DFT results

Compound  Case  Method  Remark  Cation-plane spacing d(1–2), numbered from the outermost plane, mean of top and bottom [Å]
slab model of the tetragonal ZrO₂ (110) surface (P42/nmc, free-standing, 3 cation layers)  indexed with a = 3.6 Å, b = 3.6 Å, c = 5.2 Å, no adsorbates  r2SCAN+rVV10  not checked against measurements; the film left that phase as it relaxed, and what it became depends on the search  2.712